DFT results

- tetragonal titanium tungsten germanide Ti2WGe2 in P4/mbm, no. 127: DFT (r2SCAN) electronic density of states near the Fermi level (within about 0.2 eV) 0.350 states/eV per atom
- hexagonal Gd-Pd-Ga compound GdPd2Ga3 in P6/mmm, no. 191: hybrid DFT (HSE06) electronic density of states near the Fermi level (within about 0.2 eV) 0.322 states/eV per atom, near-EF spin polarization -1.64 %, maximum local spin moment 7.123 μB